Calculated properties

formula	case	theory	remark	thermodynamic transition level ε(0/-1) relative to the valence band maximum of amorphous InGaZnO4 [eV]
O interstitial near the interface of noncrystalline SiO2 on noncrystalline InGaZnO4 (model 2)	1.9 Å into the amorphous SiO2 from interface 2, bonded to 1 O at charge +1, bonded to 1 In + 1 Si at charge -2	TASK	one site in one model; a metastable level in HSE06; includes a wider rearrangement of the stack; the defect moves or rebonds away from this site; not converged with the cell's size; the same calculation in HSE06 missed its lab check	1.09